{"formula": "LaPtGa", "sg": "Pnma", "xc": "r²SCAN", "remark": "metallic, and in good metals electrons carry most of the heat", "B/G ratio": 3.86, "longitudinal sound velocity vL [km/s]": 3.61, "shear wave velocity [km/s]": 1.59, "average sound speed v_avg [km/s]": 1.79, "θ_Debye [K]": 191, "minimum lattice thermal conductivity κ_min [W m-1 K-1]": 0.49}
{"formula": "ordered Mn3Ge0.5Si0.5", "sg": "P4/mmm", "xc": "r²SCAN", "volume dependence of the magnetic moment, ∂ln m/∂ln V": 1.10, "K [GPa]": 87.5}